Calculated properties

non-crystalline InGaZnO₄ formed by cooling at 270 kelvin per picosecond, Zn atom (bonded to 5 O at 1.95 to 2.31 Å), pristine structure from quench run 7; LAK on r²SCAN geometries (remark: such values missed their lab check; a learned potential made the glass); ⁶⁷Zn quadrupole coupling constant (C_Q) -13.8 MHz